non-crystalline Si3N4 with 4.3 surface NH2 and 4.3 surface NH per square nanometer, tetrakis(dimethylamido)hafnium adsorbed on a full inhibitor layer of pivalic acid (bound by tBuCOOH + NH2* → C5H9O2* + NH3; 3.4 per nm²), 1.16 nm² cell, gas at 10 Pa by transition-state theory on HSE06-D3(BJ)//r²SCAN+rVV10 (remark: not checked against measurements; one patch of a glass that a learned potential made; the slab has a lower form; with estimated vibrations) -> log10 of the fractional coverage of physisorbed or chemisorbed intact molecules in equilibrium with the gas at 250 °C, not counting reactions -9.6
amorphous SiO2 with 4.1 OH per nm², (cyclopentadienyl)tris(dimethylamido)hafnium adsorbed on a full inhibitor layer of trimethoxy(propyl)silane (bound by Si(nPr)(OMe)3 + H* → SiC5H13O2* + CH4O; 2.8 per nm²), 1.45 nm² cell, gas at 10 Pa by transition-state theory on optB88-vdW//r²SCAN+rVV10 (remark: not checked against measurements; one patch of a glass that a learned potential made; the slab has a lower form; with estimated vibrations) -> log10 of the fractional coverage of physisorbed or chemisorbed intact molecules in equilibrium with the gas at 250 °C, not counting reactions -6.9
bare Si-Co-Si-terminated CoSi2(111) surface, H2 adsorbed, 1.10 nm² cell, gas at 10 Pa by transition-state theory on optB88-vdW//r²SCAN+rVV10 (remark: not checked against measurements) -> log10 of the fractional coverage of physisorbed or chemisorbed intact molecules in equilibrium with the gas at 250 °C, not counting reactions -5.8
clean Cu(111), tetrakis(dimethylamido)hafnium adsorbed on a full inhibitor layer of butylamine (bound by BuNH2 → C4H10N* + ½ H2; 6.1 per nm²), 1.48 nm² cell, gas at 10 Pa by transition-state theory on rev-vdW-DF2//r²SCAN+rVV10 (remark: not checked against measurements; with estimated vibrations) -> log10 of the fractional coverage of physisorbed or chemisorbed intact molecules in equilibrium with the gas at 250 °C, not counting reactions -12.2
amorphous Al2O3 with 7.2 OH per nm², Mo(CO)6 adsorbed on a full inhibitor layer of ethanethiol (bound by EtSH + OH* → C2H5S* + H2O; 4.5 per nm²), less one molecule per cell,, 1.11 nm² cell, gas at 10 Pa by transition-state theory on rev-vdW-DF2//r²SCAN+rVV10 (remark: not checked against measurements; one patch of a glass that a learned potential made; the slab has a lower form; with estimated vibrations) -> log10 of the fractional coverage of physisorbed or chemisorbed intact molecules in equilibrium with the gas at 250 °C, not counting reactions -7.9
w-CoO(0001) with a bridging OH density of 5.7 × 10¹⁴ cm⁻² (Co native oxide model), tetraisopropoxohafnium adsorbed, 1.40 nm² cell, gas at 10 Pa by transition-state theory on rev-vdW-DF2//r²SCAN+rVV10 (remark: not checked against measurements; includes a rearrangement of the surface; this method nearly closes the oxide's gap) -> log10 of the fractional coverage of physisorbed or chemisorbed intact molecules in equilibrium with the gas at 250 °C, not counting reactions 0.0
Si(100)-(2×1):H with one H per dimer atom, tetrakis(dimethylamido)hafnium adsorbed on a full inhibitor layer of butylphosphonic acid (bound by BuPO3H2 + H* → PC4H10O3* + H2; 5.1 per nm²), less one molecule per cell,, 1.18 nm² cell, gas at 10 Pa by transition-state theory on HSE06-D3(BJ)//r²SCAN+rVV10 (remark: not checked against measurements; with estimated vibrations) -> log10 of the fractional coverage of physisorbed or chemisorbed intact molecules in equilibrium with the gas at 250 °C, not counting reactions -9.4
clean W(110), dichlorobis(cyclopentadienyl)hafnium adsorbed on a full inhibitor layer of acetylacetone (enol) (bound by Hacac → C5H7O2* + ½ H2; 2.7 per nm²), 1.48 nm² cell, gas at 10 Pa by transition-state theory on r²SCAN+rVV10 (remark: not checked against measurements; with estimated vibrations) -> log10 of the fractional coverage of physisorbed or chemisorbed intact molecules in equilibrium with the gas at 250 °C, not counting reactions -9.5
a-HfO2 slab with 6.7 surface OH per nm², 1-hexyne adsorbed, 1.19 nm² cell, gas at 10 Pa by transition-state theory on rev-vdW-DF2//r²SCAN+rVV10 (remark: not checked against measurements; one patch of a glass that a learned potential made) -> log10 of the fractional coverage of physisorbed or chemisorbed intact molecules in equilibrium with the gas at 250 °C, not counting reactions -5.4
a-TiO2 slab with 4.1 surface OH per nm², MoO2Cl2 adsorbed, 1.46 nm² cell, gas at 10 Pa by transition-state theory on r²SCAN+rVV10 (remark: not checked against measurements; one patch of a glass that a learned potential made) -> log10 of the fractional coverage of physisorbed or chemisorbed intact molecules in equilibrium with the gas at 250 °C, not counting reactions -2.1
Ru(0001), with a quarter layer of O in hcp hollows (2×2), tricarbonyl(trimethylenemethane)ruthenium adsorbed, 1.01 nm² cell, gas at 10 Pa by transition-state theory on rev-vdW-DF2//r²SCAN+rVV10 (remark: not checked against measurements) -> log10 of the fractional coverage of physisorbed or chemisorbed intact molecules in equilibrium with the gas at 250 °C, not counting reactions 0.0
clean Mo(110), Mo(CO)6 adsorbed on a full inhibitor layer of butylamine (bound by BuNH2 → C4H10N* + ½ H2; 5.9 per nm²), less one molecule per cell,, 1.54 nm² cell, gas at 10 Pa by transition-state theory on optB88-vdW//r²SCAN+rVV10 (remark: not checked against measurements; it binds more strongly between the inhibitors; its electronic state is in doubt; with estimated vibrations) -> log10 of the fractional coverage of physisorbed or chemisorbed intact molecules in equilibrium with the gas at 250 °C, not counting reactions -7.0
monoclinic ZrO2(-111), hydroxylated (4.5 bridging OH per nm²), HfCl4 adsorbed on a full inhibitor layer of (dimethylamino)trimethylsilane (bound by SiMe3(NMe2) + H* → SiC3H9* + C2H7N; 3.0 per nm²), less one molecule per cell,, 1.33 nm² cell, gas at 10 Pa by transition-state theory on ωB97M-V//r²SCAN+rVV10 (remark: not checked against measurements; with estimated vibrations) -> log10 of the fractional coverage of physisorbed or chemisorbed intact molecules in equilibrium with the gas at 250 °C, not counting reactions 0.0
O-terminated TiN(111) with 1 ML O on the sites of the next N layer and H on 1/3 of the O atoms, tricarbonyl(1,3-cyclohexadiene)ruthenium adsorbed, 0.93 nm² cell, gas at 10 Pa by transition-state theory on rev-vdW-DF2//r²SCAN+rVV10 (remark: not checked against measurements) -> log10 of the fractional coverage of physisorbed or chemisorbed intact molecules in equilibrium with the gas at 250 °C, not counting reactions -8.0
clean TiSi2(001) with the C54 structure, tetrakis(dimethylamido)hafnium adsorbed on a full inhibitor layer of 3-hexyne (bound by hexyne → C6H9* + H*; 2.6 per nm²), less one molecule per cell,, 1.57 nm² cell, gas at 10 Pa by transition-state theory on rev-vdW-DF2//r²SCAN+rVV10 (remark: not checked against measurements; the slab has a lower form; with estimated vibrations) -> log10 of the fractional coverage of physisorbed or chemisorbed intact molecules in equilibrium with the gas at 250 °C, not counting reactions -4.8
bare tetragonal W2N(001), of the β-Mo2N type, aniline adsorbed, 1.46 nm² cell, gas at 10 Pa by transition-state theory on r²SCAN+rVV10 (remark: not checked against measurements; the slab has a lower form) -> log10 of the fractional coverage of physisorbed or chemisorbed intact molecules in equilibrium with the gas at 250 °C, not counting reactions 0.0
bare TiC(100), HfCl4 adsorbed on a full inhibitor layer of butanethiol (bound by BuSH → C4H9S* + H*; 2.5 per nm²), less one molecule per cell,, 1.21 nm² cell, gas at 10 Pa by transition-state theory on r²SCAN+rVV10 (remark: not checked against measurements; with estimated vibrations) -> log10 of the fractional coverage of physisorbed or chemisorbed intact molecules in equilibrium with the gas at 250 °C, not counting reactions 0.0
amorphous MoO3, OH coverage 4.1 nm⁻² (native MoOx model), butylphosphonic acid adsorbed, 1.46 nm² cell, gas at 10 Pa by transition-state theory on HSE06-D3(BJ)//r²SCAN+rVV10 (remark: not checked against measurements; one patch of a glass that a learned potential made) -> log10 of the fractional coverage of physisorbed or chemisorbed intact molecules in equilibrium with the gas at 250 °C, not counting reactions -0.4
clean Pt(111), tetrakis(ethylmethylamido)hafnium adsorbed, 1.07 nm² cell, gas at 10 Pa by transition-state theory on r²SCAN+rVV10 (remark: crowded by its periodic images; its electronic state is in doubt) -> log10 of the fractional coverage of physisorbed or chemisorbed intact molecules in equilibrium with the gas at 250 °C, not counting reactions 0.0